Calculated properties

1. KAu2P2 in I4/mmm, on the lattice of KRh2P2: BEEF-vdW electronic DOS in a window of about ±0.2 eV centered on the Fermi energy 0.602 states/eV per atom
2. BaCaAg₂Zn₂ in P3̄m1, no. 164: HSE electronic DOS in a window of about ±0.2 eV centered on the Fermi energy 0.527 states/eV per atom